Compound; Symmetry; Functional; Result
MgPd14V; P4/mmm; DFT-r2SCAN; "plasma frequency 4.05 eV; rms Fermi velocity 3.04 ×10⁵ m/s; resistivity times mean free path 11.2 ×10⁻¹⁶ Ω m²; lowest plasma frequency 3.57 eV; highest plasma frequency 4.28 eV; resistivity times mean free path along best axis 10.1 ×10⁻¹⁶ Ω m²"
Ba2Sn3Bi2; C2/m; r²SCAN+rVV10; elastic constant (C46) -0.2 GPa
mercury(I) azide; P21/c; r²SCAN+rVV10; "mean Bader basin volume (Hg) 24.2 Å³; mean Bader basin volume (N) 13.0 Å³"
Ga3La2Si; Fmmm; DFT-r2SCAN; resistivity times mean free path along worst axis 29.5 ×10⁻¹⁶ Ω m²
Al3La2Ru; P63/mmc; DFT-r2SCAN; "mean Bader charge (La) 1.18 e; mean Bader charge (Ru) -2.46 e; mean Bader charge (Al) 0.03 e"
BaCuSe4Ta; P21/m; r²SCAN+rVV10; "energy above hull 77 meV/atom; cohesive energy 4.78 eV/atom; density 6.03 g/cm³; formation energy with spin-orbit coupling -1.133 eV/atom"
KLi2RbS2; P4mm; DFT-r2SCAN; "electron density of states mass 0.37 m_e; effective density of conduction states at 300 K 5.7e+18 per cm³; distance to the next conduction band 0.68 eV; hole mass 1.6 m_e; hole density of states mass 3.5 m_e; effective density of valence states at 300 K 1.6e+20 per cm³"
Cl6InNaZn2; C2/c; r²SCAN+rVV10; "mean Bader basin volume (Na) 9.7 Å³; mean Bader basin volume (Zn) 12.8 Å³; mean Bader basin volume (In) 29.8 Å³; mean Bader basin volume (Cl) 33.7 Å³"
LaY3Mn4Si4; P4mm; DFT-r2SCAN; "electrons per atom (filled shells, Mn 3d) 5.6; band centre from the Fermi level (filled shells, Mn 3d) -3.33 eV; electrons per atom (filled shells, Si 3p) 3.4; band centre from the Fermi level (filled shells, Si 3p) -2.83 eV"
Ca2PdIn6; P-3m1; DFT-r2SCAN; bulk modulus 54 GPa
Sc4Pd2ZnIn; R-3m; DFT-r2SCAN; "absorption of a small sphere in water (400 to 700 nm) 21 μm²/μm³; absorption of a small sphere in water (700 to 1350 nm) 13 μm²/μm³"
Rb2BaPu2O7; I4/mmm; DFT-r2SCAN; formation energy -2.83 eV per atom
Er2O14S2Te2Zn; P-1; r²SCAN shifted to the HSE06 gap; "refractive index at 589 nm (at 30° from c) 1.79; refractive index at 589 nm (at 53° from b) 1.85; refractive index at 589 nm (at 19° from a) 1.88"
GaTe3Y4; Cmmm; r²SCAN+rVV10; "permittivity at 633 nm (ε1) 2.2; permittivity at 633 nm (ε2) 7.4"
BeI4Li2; I-42m; r²SCAN+rVV10; "quadrupole coupling size (Be) 0.015 MHz; highest NQR line (Be) 0.007 MHz; field gradient Vzz (I) 24.3 ×10²¹ V/m²; field gradient's asymmetry (I) 0.55; quadrupole coupling size (I) 404 MHz; highest NQR line (I) 115 MHz"
Sc5MgRu4; P4/mmm; DFT-r2SCAN; "interband ε2 (3 eV) 13; interband ε2 (5 eV) 10"